Computed values

PBE+U run on K₃NiVO₄ in Cmcm finished: maximum site-projected spin moment = 0.000 Bohr magnetons
HSEsol run on AgCrZrSe₄ in P2/m finished: maximum site-projected spin moment = 3.237 Bohr magnetons